Computed values

Compound; Space group; Method; Remark; Energy of mixing from CaH4O2Br2 and CaH4O2Cl2 in the C2/m structure [meV/atom]
CaH₄O₂BrCl; Cm; r2SCAN0; doubtful: it includes the strain energy of another functional's geometry; 2.122